Computed values

SevenNet-0 (machine-learned potential) predicts that LiBiI4 in Imma, orthorhombic has an average volume per atom of 42 Å³ per atom.

DFT-PBEsol predicts that the (001) surface of ZrS in P4/nmm, tetragonal (16.1 Å film) has a work function Φ of 3.5 eV.